First-principles data

We ran PBEsol on a neutral Ti vacancy in Ti4MoAl3 (space group P4/mmm) (32-atom cell) and found that its density of states N(E) averaged over approximately EF ± 0.4 eV is 0.679 states/eV per atom. When a neutral C-on-Cr antisite defect (site 2 of 2) in MoCrC₂ (space group P-3m1, no. 164) (pure-element reservoirs, 32-atom supercell) is calculated with r2SCAN+rVV10, the E_form is 6.0 eV. When a (110)-oriented VNi₂Al surface (space group P4/mmm, no. 123) (3.7 Å thick) is calculated with HSE06, the DOS spin polarization near EF is -5.11 % and the largest local magnetic moment (spin contribution) is 1.820 μ_B. When Se substituting for Te in GeBiTe3 (space group P-31m) (1 in 18) is calculated with r2SCAN+D3(BJ)-ATM, the substitution energy is -0.3 eV. We ran HSE06 on vanadium replacing Ta in TaRe₃S₄Te₄ (space group R3m, no. 160) (1 of 4 replaced) and found that its density of states N(E) averaged over approximately EF ± 0.4 eV is 0.272 states/eV per atom. When Cl replacing O (2-fold site) in NaCdVO₄ (space group Cmcm, no. 63) (1 of 16 replaced) is calculated with B3LYP, the theoretical largest energy gap near the Fermi level is 2.932 eV, the theoretical highest occupied to lowest unoccupied eigenvalue gap is 2.932 eV, the total spin moment per cell is 1 μ_B and the largest local magnetic moment (spin contribution) is 0.897 μ_B. We ran r2SCAN+SOC on a neutral La vacancy (next to 16 Al) in La2AuAl7 (space group P4mm) (40-atom cell) and found that its density of states N(E) averaged over approximately EF ± 0.4 eV is 0.300 states/eV per atom. We ran r2SCAN on Zr₂RuZn (space group P4/mmm, no. 123) (remark: doubtful) and found that its average electron speed at the Fermi level is 3.748 10⁵ m/s. We ran r2SCAN+D3(BJ)-ATM on a 2D sheet of La₂GeI₂ (space group R-3m, no. 166) (layer number N = 1) and found that its EA is 4.4 eV. We ran r2SCAN on a (010)-oriented Ti₄TaMn surface (space group C2/m, no. 12) (6.6 Å thick) and found that its density of states N(E) averaged over approximately EF ± 0.2 eV is 1.345 states/eV per atom. When Zr₂Nb₂Ru (space group R3m, no. 160) is calculated with PBEsol, the mean atomic volume is 18 Å³ per atom. We ran HSE06 on a neutral S vacancy (site 1 of 3) in Mg2Zn3S5 (space group I-4m2) (50-atom cell, from the pure elements) and found that its E_form is 4.2 eV. When a neutral vacant Li site in LiH₂SeI (space group Pmma, no. 51) (pure-element reservoirs, 40-atom supercell) is calculated with HSE06 (remark: doubtful: it includes the strain energy of another functional's geometry), the E_form is 3.8 eV. We ran AM05 on the (110) surface of TiMnFePt (space group F-43m) (8.5 Å film) (remark: doubtful: it includes the strain energy of another functional's geometry) and found that its surface energy is 2.4 J m⁻². When Pb replacing In (site 1 of 2) in InGaAlSb₃ (space group P3m1, no. 156) (1 of 6 replaced) is calculated with PET-MAD-S 1.6 (machine-learned potential), the substitution energy is 0.9 eV. We ran HSE06 on a (100)-oriented CaWO₄ surface (space group I4₁/amd, no. 141) (7.4 Å thick) and found that its EA is 2.5 eV.